gaseous Sn(Me-amd)2, name: bis(N,N'-dimethylacetamidinato)tin / ωB97X-D3(BJ) / shortest Sn-N distance (center to ligand): 2.176 Å / longest Sn-N distance (center to ligand): 2.364 Å / smallest N-Sn-N angle: 58 degrees / largest N-Sn-N angle: 126 degrees